{"formula": "a-InGaZnO4 (cooling rate 3 K/ps)", "case": "H on metal at an O vacancy holding two H (charge 0)", "xc": "LAK on r2SCAN geometries", "remark": "such values missed their lab check, which had only other elements; a learned potential made the glass; some sites include a lasting rearrangement of the glass", "²H C_Q magnitude (mean of 14 sites) [MHz]": 0.065, "²H nuclear quadrupole coupling constant C_Q (absolute value, minimum over 14 sites) [MHz]": 0.042, "unsigned quadrupolar coupling C_Q of the ²H nucleus, greatest value among 14 sites [MHz]": 0.089, "SD (1σ) of abs(C_Q) for ²H over 14 sites [MHz]": 0.013}